{"formula": "V-Fe-Ni compound VFe₂Ni", "sg": "#166", "xc": "PBEsol+DMFT", "maximum long-time d-shell magnetic moment in the paramagnetic phase [μ_B]": 1.554, "maximum short-time (τ = 0) d-shell moment [μ_B]": 2.270, "quasi-particle mass in units of the bare band mass": 3.070}
{"formula": "CsRbCa₂Sb₂ (cesium rubidium calcium antimonide)", "sg": "#99", "xc": "LDA", "static εr": 11.4}
{"formula": "KRbAl2O4", "sg": "I-4", "xc": "r²SCAN", "atomic volume [Å^3/atom]": 14.9}
{"formula": "PdPtNiSi₃ (palladium platinum nickel silicide)", "sg": "#160", "xc": "PET-OMat-S (machine-learned potential)", "formation energy [eV/atom]": -0.40}
{"formula": "Al₃GaP₃Sb", "sg": "#25", "xc": "LDA", "atomic volume [Å^3/atom]": 21.8}
{"formula": "Au-Cu-Zn compound AuCu₆Zn", "sg": "#123", "case": "constrained to the NiCu₆Zn lattice", "xc": "GGA-PBEsol", "resistivity ρ at 300 K [μΩ cm]": 2.8}
{"formula": "NbVF6", "sg": "I4/mmm", "xc": "GGA-PBEsol", "density of states N(E) averaged over approximately EF ± 0.4 eV [states/eV per atom]": 0.522, "Hill-averaged shear modulus GH [GPa]": 35.26, "VRH Young's modulus [GPa]": 94.44, "maximum spin magnetic moment on a single atom [μ_B]": 1.983, "Poisson's ratio (Voigt–Reuss–Hill average)": 0.339}
{"formula": "Mo-Pt-Ni compound MoPt₂Ni", "sg": "#123", "xc": "HSE", "formation energy [eV/atom]": -0.18}
{"formula": "Ti2InC", "sg": "P63/mmc", "xc": "GGA-PBEsol", "lowest zone-centre optic mode frequency (negative when imaginary) [cm⁻¹]": 67.46}
{"formula": "Ga₃AlS₄Te₂", "sg": "#8", "xc": "GGA-PBEsol", "average electronic part of the relative permittivity": 6.638, "polarization-averaged long-wavelength refractive index": 2.576}
{"formula": "Sc-Pt-Co compound ScPtCo₂", "sg": "#123", "case": "external pressure of 10 GPa", "xc": "HSE", "remark": "without LO-TO splitting", "top zone-centre optical mode [cm⁻¹]": 295}
{"formula": "CsO₄Br", "sg": "#216", "xc": "r²SCAN", "me* [m_0]": 0.70}
{"formula": "CaFe2S4", "sg": "I4/m", "xc": "MS-PBEl", "remark": "doubtful", "me* [m_0]": 2.13}
{"formula": "V-Ir-Mn compound VIrMn", "sg": "#194", "xc": "SevenNet-0 (machine-learned potential)", "lowest zone-centre optic mode frequency (negative when imaginary) [cm⁻¹]": -79.31}
{"formula": "CdAu₂GeS₃Se", "sg": "#8", "xc": "r²SCAN", "remark": "without LO-TO splitting", "top zone-centre optical mode [cm⁻¹]": 382}
{"formula": "Sn4SSe2Te", "sg": "P2/m", "xc": "SevenNet-0 (machine-learned potential)", "Hill-averaged shear modulus GH [GPa]": 17.32, "VRH Young's modulus [GPa]": 45.25, "Poisson's ratio (Voigt–Reuss–Hill average)": 0.306, "speed of sound (longitudinal, polycrystalline) [km/s]": 3.278, "transverse wave speed cT in a polycrystalline solid [km/s]": 1.731, "elastic-constant Debye temperature TD [K]": 188.7}
{"formula": "Bi₃AsSe₆", "sg": "#160", "xc": "GW (G0W0@HSE06)", "calculated E_gap [eV]": 0.43}
{"formula": "CaCdHgF₆ (calcium cadmium mercury fluoride)", "sg": "#44", "case": "constrained to the SrCaHgF₆ lattice", "xc": "DD-PBE0", "calculated direct band gap [eV]": 6.601}
{"formula": "B₅N₃As₂", "sg": "#44", "case": "constrained to the B₅N₃P₂ lattice", "xc": "r²SCAN", "density of states N(E) averaged over approximately EF ± 0.2 eV [states/eV per atom]": 0.032}
{"formula": "Mg₃Zn₂Te₅ (magnesium zinc telluride)", "sg": "#119", "xc": "GGA-PBEsol", "remark": "without LO-TO splitting", "top zone-centre optical mode [cm⁻¹]": 295}
{"formula": "Li3VS3Se", "sg": "R3m", "xc": "MACE-MPA-0 (machine-learned potential)", "atomic volume [Å^3/atom]": 28.4}
{"formula": "BiSrPO₆", "sg": "#149", "xc": "r²SCAN+D3(BJ)", "directionally averaged hole effective mass (harmonic mean) [m_0]": 4.359}
{"formula": "GeSbO₂I", "sg": "#107", "xc": "GGA-PBEsol", "formation energy [eV/atom]": -1.08}
{"formula": "Al2CO", "sg": "R-3m", "case": "+2.25% biaxial strain in the (10-10) plane", "xc": "LDA", "calculated E_gap [eV]": 0.38}
{"formula": "Rh-Ti-Al compound Rh₄TiAl₅", "sg": "#123", "xc": "HSE", "density of states N(E) averaged over approximately EF ± 0.2 eV [states/eV per atom]": 0.241}
{"formula": "InGa3Al4N8", "sg": "R3m", "xc": "GGA-PBEsol", "remark": "without LO-TO splitting", "top zone-centre optical mode [cm⁻¹]": 835}
{"formula": "AgPN₂", "sg": "#122", "case": "external pressure of 16 GPa", "xc": "r²SCAN", "cell length a [Å]": 4.759, "unit cell dimension c [Å]": 7.272, "mass density [g/cm^3]": 6.729, "average nearest-neighbor distance ⟨dNN⟩ [Å]": 1.792, "shortest center-to-vertex distance in the N coordination polyhedron [Å]": 1.617, "longest N bond length in the first coordination shell [Å]": 1.617}
{"formula": "Fe-Co-Ga compound FeCo₂Ga₄", "sg": "#139", "xc": "HSE", "remark": "doubtful", "atomic volume [Å^3/atom]": 13.4}
{"formula": "CsBeAs", "sg": "P-6m2", "xc": "r²SCAN+rVV10", "relative energy vs. the C2/m polymorph [meV per atom]": 99.09}
{"formula": "W10CuAg", "sg": "Immm", "xc": "PET-OMat-S (machine-learned potential)", "atomic volume [Å^3/atom]": 16.1}
{"formula": "Au-Ni-Sn compound AuNiSn₄", "sg": "#123", "xc": "GGA-PBEsol", "density of states N(E) averaged over approximately EF ± 0.4 eV [states/eV per atom]": 0.456, "maximum phonon frequency at Γ (simulation cell) [cm⁻¹]": 164.3}
{"formula": "BeBaSbH", "sg": "#156", "xc": "PET-OMAD-S (machine-learned potential)", "elastic stiffness coefficient c44 [GPa]": 38.88, "Poisson's ratio (Voigt–Reuss–Hill average)": 0.206, "speed of sound (longitudinal, polycrystalline) [km/s]": 4.128, "transverse wave speed cT in a polycrystalline solid [km/s]": 2.513, "elastic-constant Debye temperature TD [K]": 302.0}